DFT results

Task: estimate the r²SCAN result for Sr$_2$Sc$_2$(B$_2$O$_5$)(BO$_3$)$_2$ (P$\bar{1}$, no. 2).
Answer: heat of formation -3.17 eV/atom

Q: What does r²SCANh give for LaMgBeH$_7$ (Cm, no. 8)?
A: The heat of formation is -0.36 eV/atom.

Q: What does r²SCAN give for K$_3$NbO$_2$(O$_2$)$_2$ (P$\bar{4}$2m, no. 111)?
A: The heat of formation is -1.86 eV/atom.

Q: What does r²SCAN+rVV10 give for Tl$_2$PbTe$_2$ (R$\bar{3}$m, no. 166)?
A: The heat of formation is -0.38 eV/atom.

Task: estimate the r²SCAN+U result for MnFe$_3$F$_{12}$ (C2/c, no. 15).
Answer: heat of formation -2.66 eV/atom

Task: estimate the r²SCAN result for SrNi (P6$_3$/mmc, no. 194).
Answer: heat of formation 0.06 eV/atom

Q: What does GGA-PBE give for rock-salt gadolinium monosulfide?
A: The heat of formation is -2.10 eV/atom.
Measurements on it find a formation enthalpy of -440 kJ/mol (298 K, solution calorimetry).

Task: estimate the r²SCAN+U result for ZnFe5O8 (P2221).
Answer: heat of formation -1.67 eV/atom

Q: What does r²SCAN+rVV10 give for Li$_2$CuGaP$_2$ (I$\bar{4}$2d, no. 122)?
A: The heat of formation is -0.55 eV/atom.

Task: estimate the r²SCAN result for SrCaCr$_2$P$_2$ (P4mm, no. 99).
Answer: heat of formation -0.81 eV/atom

Q: What does GGA-PBE give for HfRuSi (Ima2)?
A: The heat of formation is -0.93 eV/atom.

Task: estimate the r²SCAN result for BaCa$_2$P$_2$ (I4/mmm, no. 139).
Answer: heat of formation -1.15 eV/atom

Task: estimate the r²SCAN+D4 result for Bi$_{11}$Sb (Pm, no. 6).
Answer: heat of formation 0.00 eV/atom

Task: estimate the r²SCAN+rVV10 result for InSiI5 (P2/c).
Answer: heat of formation -0.45 eV/atom

Q: What does r²SCAN give for BaMg$_2$Zn$_2$ (I4/mmm, no. 139)?
A: The heat of formation is -0.15 eV/atom.

Task: estimate the r²SCAN result for Th2Ni3S2 (Cmcm).
Answer: heat of formation -1.00 eV/atom

Q: What does r²SCAN give for Tl$_2$PdCl$_6$ (Fm$\bar{3}$m, no. 225)?
A: The heat of formation is -0.93 eV/atom.

Task: estimate the r²SCAN+rVV10 result for KPtO2 (P2/m).
Answer: heat of formation -1.09 eV/atom

Task: estimate the r²SCAN result for cubic perovskite SZO.
Answer: heat of formation -3.55 eV/atom
Experimentally, SrZrO3 (Pnma) has a formation enthalpy of -1767.3 kJ/mol, or -3.6634 eV/atom (298 K).

Q: What does HSE06 give for Ba$_2$Pd$_3$O$_4$Br$_2$ (I4/mmm, no. 139)?
A: The heat of formation is -1.40 eV/atom.

Q: What does r²SCAN give for Li$_2$MgGe$_5$ (I$\bar{4}$2d, no. 122)?
A: The heat of formation is -0.15 eV/atom.

Q: What does r²SCAN+rVV10 give for AgAsSe$_2$ (R$\bar{3}$m, no. 166)?
A: The heat of formation is -0.10 eV/atom.
In experiments on AgAsSe2 (phase not stated), the formation enthalpy is -54.4 kJ/mol (298 K, EMF).

Q: What does GGA-PBE give for PtTl$_2$ (I4/mcm, no. 140)?
A: The heat of formation is -0.05 eV/atom.

Q: What does r²SCAN give for GeSi$_2$P$_4$ (I$\bar{4}$, no. 82)?
A: The heat of formation is -0.09 eV/atom.

Task: estimate the r²SCAN result for BiCl3 (Cmcm).
Answer: heat of formation -1.14 eV/atom
In experiments on BiCl3 (phase not stated), the formation enthalpy is -379.1 kJ/mol (298 K).

Task: estimate the GGA-PBE result for PbWO$_4$ (PWO) (P3$_1$21, no. 152).
Answer: heat of formation -1.91 eV/atom
In the lab, PbWO4 (stolzite, I41/a) shows a formation enthalpy of -1.938 eV/atom.

Task: estimate the r²SCAN result for Ni$_2$RhAl$_3$ (P4/mmm, no. 123).
Answer: heat of formation -0.82 eV/atom

Q: What does r²SCAN give for Hg$_4$SO$_4$ (Fddd, no. 70) (spin polarization neglected)?
A: The heat of formation is -0.69 eV/atom.

Task: estimate the r²SCAN result for Y$_2$GaGe$_2$ (P4/mbm, no. 127).
Answer: heat of formation -0.79 eV/atom

Q: What does r²SCAN give for LaMn$_2$TeO$_6$ (P1, no. 1)?
A: The heat of formation is -2.14 eV/atom.

Q: What does r²SCAN+rVV10 give for Ag$_3$Au$_5$Se$_2$S$_2$ (P2/m, no. 10)?
A: The heat of formation is -0.07 eV/atom.

Q: What does r²SCAN+rVV10 give for Na2CuP (Cmcm)?
A: The heat of formation is -0.45 eV/atom.